First-principles data

| compound | case | functional | remark | result |
|---|---|---|---|---|
| cyclo-CH(CH2CH3)CH2CH2CH2CH2 adsorption structure on Rh(211) | - | r2SCAN+rVV10//rev-vdW-DF2 | the same calculation in rev-vdW-DF2 missed its lab check; the slab's lower magnetic state isn't used | adsorbate binding energy (negative = attractive) -1.22 eV; formation energy referenced to gas-phase CH4 and H2 4.05 eV |
| zincite (ZnO) | molybdenum interstitial defect | DFT-r2SCAN | the spin is unsure; a lower state may be missing | unpaired electron count at charge +3 3 |
| a-Al2O3 (7.2 OH/nm²) | MoCl5 adsorbed on a full inhibitor layer of dichlorodimethylsilane (bound by SiMe2Cl2 + H* → SiC2H6Cl* + HCl; 3.6 per nm²), less one molecule per cell,, 1.11 nm² cell | transition-state theory on r2SCAN+rVV10 | not checked against measurements; one patch of a glass that a learned potential made; the slab has a lower form; with estimated vibrations | activation energy for molecular desorption from the Arrhenius equation at 400 °C 0.50 eV; log10 of the pre-exponential for desorption of the adsorbed molecule without reaction, in s⁻¹, at 400 °C 16.5; 250 °C rate constant for desorption as the intact molecule, as log10(k/s⁻¹) 11.7; 400 °C rate constant for desorption as the intact molecule, as log10(k/s⁻¹) 12.8 |
| zinc- and germanium-codoped wurtzite GaN, with 4.17% and 4.17% of cation sites occupied, respectively | stress-free, one quasi-random Ga44Zn2Ge2N48 cell | r2SCAN+rVV10 | not checked against measurements | a 3.177 angstrom; cell parameter c 5.177 angstrom |
| amorphous fluorinated silicon oxide (SiOF) with 7 at.% fluorine (simulation cell Si36F8O68) | reaction Si-F + HF → Si-F + HF of one molecule with one Si-F bond, at one 1.58 Å bond picked for a low transition state, with the attacked Si bonded to F at 1.58, O at 1.60, O at 1.61 and O at 1.61 Å, and the leaving F to Si at 1.58 Å, the 1st of 2 such | r2SCAN+rVV10 | this method missed its lab check on reaction energies; the glass is a bond-switching model; an exchange, so it measures only a rearrangement of the glass | reaction energy (relative to the gas-phase molecule and pristine glass, by-product in the gas phase, negative if exothermic) 0.00 eV |
| Ir(111) (clean surface) | Cl atom (in Cl3Si; bonded to Si, and to Ir of the surface) of reacted Si2Cl6 (split into Cl2Si (on Ir), Cl3Si (on Ir) and Cl (on Ir)), coverage 0.98 per nm² | PBEsol ΔSCF on r2SCAN+rVV10 geometries | not checked against measurements; other products may be lower | Cl 2p3/2 binding energy plus the adsorbate-free surface's work function minus the 2p3/2 binding energy of Cl bonded to Si in gaseous Si2Cl6 -1.93 eV |
| O + Tl system (two neutral atoms in free space) | lowest electronic state found, head-on collision, by centre-of-mass energy | scalar-relativistic Hartree-Fock | not checked against measurements; lacks spin-orbit coupling, which matters here | distance of closest approach at 1 eV 1.670 angstrom; distance of closest approach at 3 eV 1.589 angstrom; distance of closest approach at 10 eV 1.402 angstrom; distance of closest approach at 30 eV 1.198 angstrom; distance of closest approach at 100 eV 0.945 angstrom; distance of closest approach at 300 eV 0.718 angstrom |
| α-quartz SiO2(0001) with a geminal silanol density of 9.7 nm⁻² | C atom (in C12H33HfN4; bonded to 3 H and N; 2.3 Å above the adsorbate-free surface's top heavy atom; one of 2 alike) of reacted Hf(NEtMe)4 (turned into C12H33HfN4 (with H from the slab, on O)), coverage 0.70 per nm² | r2SCAN ΔSCF on r2SCAN+rVV10 geometries | not checked against measurements; other products may be lower | C 1s CLS (reference: C bound to 3 H and 1 N in gas-phase TEMAHf) 0.06 eV; C 1s BE shift due to initial-state effects, relative to C coordinated by 3 H and N in gas-phase TEMAH 0.82 eV; screening contribution to the C 1s binding energy shift with respect to C bound to 3 H and N in gaseous TEMAH -0.76 eV |